Calculated properties

Mn4Ru2Al3Ga3 in I4/mmm
functional: LDA (VWN)
average DOS within approximately ±0.4 eV of the Fermi level: 0.847 states/eV per atom
spin polarization near E_F: -50.96 %
highest spin magnetic moment among all atomic sites: 2.274 μB

NiV in Pm-3m, on the lattice of MoV
functional: vdW-DF2
average DOS within approximately ±0.2 eV of the Fermi level: 1.696 states/eV per atom
average band velocity magnitude at E_F: 2.602 10⁵ m/s
spin polarization near E_F: 24.65 %
highest spin magnetic moment among all atomic sites: 1.468 μB

orthorhombic sodium phosphanide in Imm2
functional: SOGGA
E_form: -0.16 eV per atom

tetragonal In2AuPt5 in I4/mmm
functional: HSE
remark: doubtful: it includes the strain energy of another functional's geometry
E_form: -0.49 eV per atom

C49 zirconium disilicide, under 12 GPa
functional: r²SCAN
distance from Si to its farthest first-shell neighbor: 2.891 Å
dilatation ΔV/V: -7.736 %

PtB in I4/mmm
functional: GGA-PBEsol
remark: doubtful: it relaxed to a cell whose proportions differ from the given one's by over 8%
average DOS within approximately ±0.4 eV of the Fermi level: 0.107 states/eV per atom

trigonal Zn2Co2Si in P-3m1
functional: MACE-MPA-0 (machine-learned potential)
G_Hill: 60.39 GPa
Young's modulus (Voigt–Reuss–Hill average): 158.8 GPa
stiffness matrix element C11: 235.4 GPa
stiffness matrix element C12: 137.5 GPa
stiffness matrix element C13: 80.86 GPa
stiffness matrix element C33: 226.3 GPa

trigonal Ca2SrP2 in P-3m1
functional: DSH
computed smallest valence-to-conduction band gap at the same k-point: 3.168 eV